Q: What does r2SCAN give for InK₅O₂S in P4/mmm, #123?
A: The lowest optical-branch frequency at the BZ center (negative for an imaginary mode) is -159.2 cm-1.

Task: estimate the PET-MAD-S 1.6 (machine-learned potential) result for HgGa4P4Se in R3m.
Answer: lowest optical-branch frequency at the BZ center (negative for an imaginary mode) 24.43 cm-1